zinc-blende CdSe (F-43m), interstitial As by the study of a defect (r²SCAN, against HSE06's band edges) → ΔEf of the defect at midgap under optimal growth conditions for its formation 2.72 eV, formation energy of the interstitial with the Fermi level at midgap, referenced to the pure element 2.72 eV
AlCd2AgTe4 (I-42m), H_i by the study of a defect (r²SCAN+rVV10, against HSE06's band edges) → ΔEf of the defect at midgap under optimal growth conditions for its formation 1.86 eV
TiHfO4 (P-1), Mg_i by the study of a defect (r²SCAN, against HSE06's band edges, with one trapped carrier's self-interaction removed) → ΔEf of the defect at midgap under optimal growth conditions for its formation -0.18 eV, formation energy of the interstitial with the Fermi level at midgap, referenced to the pure element -2.46 eV
SnBe2GeAs4 (I-4), Fe_Sn by the study of a defect (r²SCAN, against HSE06's band edges) → ΔEf of the defect at midgap under optimal growth conditions for its formation 0.86 eV, ΔHf of the defect at EF = E_VBM + Eg/2 on its energetically preferred site, in its most favorable growth limit 0.86 eV